## RbAgAuBr6 (space group P1)
r²SCAN+rVV10 results
average Bader volume per Rb atom: 29.6 Å3
average Bader volume per Ag atom: 21.3 Å3
average Bader volume per Au atom: 21.5 Å3
average Bader volume per Br atom: 36.7 Å3

## Al₅Cu₂Y (space group Immm, No. 71)
DFT (r2SCAN) results
average Bader volume per Y atom: 16.7 Å3
average Bader volume per Cu atom: 26.9 Å3
average Bader volume per Al atom: 12.6 Å3

## ZrTl₃F₇ (space group R3m, No. 160)
DFT (r2SCAN) results
average Bader volume per Tl atom: 29.6 Å3
average Bader volume per Zr atom: 9.8 Å3
average Bader volume per F atom: 15.2 Å3

## SnZnBi₂O₆ (space group P2₁/c, No. 14)
DFT (r2SCAN) results
average Bader volume per Bi atom: 16.9 Å3
average Bader volume per Zn atom: 8.9 Å3
average Bader volume per Sn atom: 9.8 Å3
average Bader volume per O atom: 12.7 Å3

## Ga₃Ag₂Sc₂ (space group Cmcm, No. 63)
DFT (r2SCAN) results
average Bader volume per Sc atom: 12.7 Å3
average Bader volume per Ag atom: 21.5 Å3
average Bader volume per Ga atom: 20.7 Å3

## Au₃Cu₂ (space group C2/m, No. 12)
DFT (r2SCAN) results
average Bader volume per Cu atom: 11.3 Å3
average Bader volume per Au atom: 17.9 Å3

## Rh₃Mg₅ (space group I4/mmm, No. 139)
DFT (r2SCAN) results
average Bader volume per Mg atom: 5.9 Å3
average Bader volume per Rh atom: 32.5 Å3

## MnBaSe₃ (space group C2/c, No. 15)
r²SCAN+rVV10 results
average Bader volume per Ba atom: 27.0 Å3
average Bader volume per Mn atom: 10.1 Å3
average Bader volume per Se atom: 29.6 Å3

## C₇H₁₃NO₂S₂ (space group P2₁, No. 4)
r²SCAN+rVV10 results
average Bader volume per C atom: 7.7 Å3
average Bader volume per H atom: 5.6 Å3
average Bader volume per O atom: 17.1 Å3
average Bader volume per N atom: 9.1 Å3
average Bader volume per S atom: 24.0 Å3

## WSc₃O₇ (space group C222₁, No. 20)
r²SCAN+U results
average Bader volume per Sc atom: 8.7 Å3
average Bader volume per W atom: 9.8 Å3
average Bader volume per O atom: 12.9 Å3

## Sc₄BBr₆ (space group Pbam, No. 55)
r²SCAN+rVV10 results
average Bader volume per Sc atom: 11.0 Å3
average Bader volume per B atom: 22.7 Å3
average Bader volume per Br atom: 33.6 Å3

## GaPd₅Mg (space group P4/mmm, No. 123)
DFT (r2SCAN) results
average Bader volume per Mg atom: 5.5 Å3
average Bader volume per Pd atom: 18.8 Å3
average Bader volume per Ga atom: 11.2 Å3

## ZnNb₃Ta₆ (space group P2₁/m, No. 11)
DFT (r2SCAN) results
average Bader volume per Ta atom: 18.3 Å3
average Bader volume per Nb atom: 16.8 Å3
average Bader volume per Zn atom: 16.1 Å3

## BaGaBi2 (space group C2/c)
r²SCAN+rVV10 results
average Bader volume per Ba atom: 29.3 Å3
average Bader volume per Ga atom: 22.2 Å3
average Bader volume per Bi atom: 39.3 Å3

## Ga₄Zn₇Ca₃ (space group C2/m, No. 12)
DFT (r2SCAN) results
average Bader volume per Ca atom: 13.7 Å3
average Bader volume per Zn atom: 18.4 Å3
average Bader volume per Ga atom: 21.7 Å3

## InTlRbCl₆ (space group P312, No. 149)
r²SCAN+rVV10 results
average Bader volume per Rb atom: 28.9 Å3
average Bader volume per Tl atom: 23.8 Å3
average Bader volume per In atom: 13.6 Å3
average Bader volume per Cl atom: 34.5 Å3

## C₁₅H₁₃ClN₄O₄ (space group P1̄, No. 2)
r²SCAN+rVV10 results
average Bader volume per C atom: 10.1 Å3
average Bader volume per H atom: 5.6 Å3
average Bader volume per O atom: 16.9 Å3
average Bader volume per N atom: 15.7 Å3
average Bader volume per Cl atom: 5.5 Å3

## Sr6AgZn2 (space group C2/m)
DFT (r2SCAN) results
average Bader volume per Sr atom: 32.3 Å3
average Bader volume per Ag atom: 59.1 Å3
average Bader volume per Zn atom: 48.8 Å3

## Au₂AgRhLa₄ (space group R3̄m, No. 166)
DFT (r2SCAN) results
average Bader volume per La atom: 22.8 Å3
average Bader volume per Rh atom: 28.6 Å3
average Bader volume per Ag atom: 27.3 Å3
average Bader volume per Au atom: 30.4 Å3

## La2CoRuSi2 (space group P-4m2)
DFT (r2SCAN) results
average Bader volume per La atom: 26.0 Å3
average Bader volume per Co atom: 13.6 Å3
average Bader volume per Ru atom: 18.8 Å3
average Bader volume per Si atom: 20.0 Å3

## Al₄Zn₂Sc₃ (space group C2/m, No. 12)
DFT (r2SCAN) results
average Bader volume per Sc atom: 12.2 Å3
average Bader volume per Zn atom: 23.9 Å3
average Bader volume per Al atom: 19.1 Å3

## NiAsSe (space group Pca2₁, No. 29)
DFT (r2SCAN) results
average Bader volume per Ni atom: 11.4 Å3
average Bader volume per As atom: 18.1 Å3
average Bader volume per Se atom: 20.3 Å3

## GaFe₂Y₆ (space group Immm, No. 71)
DFT (r2SCAN) results
average Bader volume per Y atom: 22.0 Å3
average Bader volume per Fe atom: 28.5 Å3
average Bader volume per Ga atom: 40.5 Å3

## ErRe2 (space group P63/mmc)
DFT (r2SCAN) results
average Bader volume per Er atom: 14.3 Å3
average Bader volume per Re atom: 20.2 Å3

## Ru₆Sc₅La (space group Immm, No. 71)
DFT (r2SCAN) results
average Bader volume per La atom: 18.3 Å3
average Bader volume per Sc atom: 10.2 Å3
average Bader volume per Ru atom: 22.5 Å3

## ZnCu₅Pd₂ (space group Pbam, No. 55)
DFT (r2SCAN) results
average Bader volume per Pd atom: 15.9 Å3
average Bader volume per Cu atom: 11.5 Å3
average Bader volume per Zn atom: 11.2 Å3

## CuNi₂Ba₂N₂ (space group Cmce, No. 64)
DFT (r2SCAN) results
average Bader volume per Ba atom: 27.9 Å3
average Bader volume per Ni atom: 18.9 Å3
average Bader volume per Cu atom: 19.1 Å3
average Bader volume per N atom: 12.5 Å3

## Dy7Co4InGe12 (space group P4/m)
DFT (r2SCAN) results
average Bader volume per Dy atom: 16.6 Å3
average Bader volume per Co atom: 13.9 Å3
average Bader volume per In atom: 26.2 Å3
average Bader volume per Ge atom: 20.5 Å3

## Sc₃Ge₅ (space group Fdd2, No. 43)
DFT (r2SCAN) results
average Bader volume per Sc atom: 11.8 Å3
average Bader volume per Ge atom: 22.8 Å3

## YNi5B2 (space group Immm)
DFT (r2SCAN) results
average Bader volume per Y atom: 13.3 Å3
average Bader volume per Ni atom: 11.5 Å3
average Bader volume per B atom: 8.7 Å3

## HfTi3Rh6 (space group P21/m)
DFT (r2SCAN) results
average Bader volume per Hf atom: 12.9 Å3
average Bader volume per Ti atom: 9.1 Å3
average Bader volume per Rh atom: 18.2 Å3

## Mg₂LaSi₂ (space group I4/mmm, No. 139)
DFT (r2SCAN) results
average Bader volume per La atom: 24.3 Å3
average Bader volume per Mg atom: 6.8 Å3
average Bader volume per Si atom: 35.0 Å3